We ran PBE on orthorhombic Ta2AsP (Imm2, #44) (+2.25% uniaxial deformation along [100], cell otherwise fixed) and found that its strain energy is 7.959 meV atom⁻¹ and its uniaxial stress σ (positive in tension) is 6.830 GPa.
We ran r2SCAN on tetragonal Hf2ZrNbO8 (P-4m2, #115) (uniaxially strained by +1.5% along [110]) and found that its cell length a is 3.587 angstrom, its c-axis lattice parameter is 10.28 angstrom, its crystal density is 8.400 g/cm3, its mean NN distance is 2.057 angstrom, its shortest bond length from Zr to its first coordination sphere is 2.071 angstrom and its distance from Zr to its farthest first-shell neighbor is 2.071 angstrom.
We ran PBE+D3(BJ) on trigonal Nb2W2S7Se (P3m1, #156) (uniaxially strained by +1.5% along [1-100]) and found that its volume per atom is 18.5 Å3/atom.
When a 2D sheet of Sc4Te3Se3 is calculated with PBEsol, the ionization potential (IP) is 5.61 eV.